Simulation summary

LaScNi2 (Amm2) | MACE-MPA-0 (machine-learned potential) | E_form: -0.4 eV per atom
ScSbO4 (Cmmm), -0.8% uniaxial strain along [010] | PET-OMat-S+D3(BJ) (machine-learned potential) | direction-averaged lattice contribution to the thermal conductivity at 300 K: 30.07 W/m·K | Tr(κ_L)/3 at 300 K with zero isotopic mass variance: 30.24 W/m·K
Nb3Zn (Pm-3m) | HSE06 | calculated electronic band gap: 0.0 eV
RbTlSe (R3m) | LDA | electron band mass: 0.46 mₑ
ZrNbCSi (P-3m1) | HSE06 | calculated electronic band gap: 0.0 eV
AgZn2AlS4 (I-42m) | LDA | volume per atom: 20 Å³/atom
Ti2Co (I4/mcm), on the lattice of Zr2Co | MACE-MPA-0 (machine-learned potential) | lowest Γ-point phonon frequency excluding acoustic modes (imaginary reported as negative): -75.17 cm-1
BeMgSi2As4 (I-42m), lattice parameters set to BeMgGe2As4 values | r²SCAN (remark: without LO-TO splitting) | highest optical phonon frequency at Γ: 474 cm-1
RbBiSTe (R3m) | r²SCAN (remark: without LO-TO splitting) | highest optical phonon frequency at Γ: 206 cm-1
TiZrGe (Pmm2) | WC | D(E) averaged from about 0.2 eV below to about 0.2 eV above E_F: 0.832 states/eV per atom
4H-ZnS (P63mc), uniaxial strain ∥ [11-20]: -1.2% | PBEsol | calculated electronic band gap: 2.1 eV; vs measured: unstrained ZnS (4H, P63mc): band gap 3.85 eV
KAlS2 (I-42d) | r²SCAN | calculated density: 2.158 g/cm³ | average nearest-neighbour interatomic distance: 2.481 Å | lattice parameter a: 6.849 Å | length of lattice vector c: 8.543 Å | average S-site bond length (2 nearest neighbors): 2.261 Å
Ta2Al3Si (Fmmm) | HSE06 | E_form: -0.1 eV per atom
Sr2PtH4 (I4/mmm), +2% (001) biaxial strain, out-of-plane dimension fixed | optB88-vdW | lowest Γ-point phonon frequency excluding acoustic modes (imaginary reported as negative): 77.81 cm-1
Ba3Al2MoO9 (P-3m1) | LDA | volume per atom: 12 Å³/atom
CuAlHf2O6 (R3), at 8 GPa | PET-OMat-S (machine-learned potential) (remark: without LO-TO splitting) | highest optical phonon frequency at Γ: 733 cm-1